1. Cu3PS4 (Pmn2_1), -1.6% equibiaxial strain in (001): r2SCAN distance from S to its farthest first-shell neighbor 2.297 Å, strain along the (001) plane normal 0.973 %
2. W2S3Se (P3m1): r2SCAN+D3(BJ) calculated energy gap 1.01 eV
3. BaSn3O4 (P-62c): PBEsol elastic tensor component C13 20.76 GPa, elastic tensor component C33 128.5 GPa, elastic tensor component C44 32.18 GPa, Poisson's ratio from the Hill-averaged bulk and shear moduli 0.277, longitudinal acoustic velocity (polycrystalline average) 3.381 km s⁻¹, aggregate shear-wave velocity VS 1.877 km s⁻¹
4. NaAlI4 (I-4): PET-OMat-S (machine-learned potential) softest optical mode frequency at q = 0 (negative if unstable) 22.74 1/cm